compound; case; functional; nearest-neighbor H-Ir distance (shortest) [Å]; Bader charge on the hydrogen solute [e]; expansion normal to the boundary relative to the clean boundary [Å]
H at the Σ7 (321)[-111] symmetric tilt grain boundary in fcc Ir; interstitial, 3.62 solute atoms per nm²; r2SCAN; 1.72; -0.08; 0.13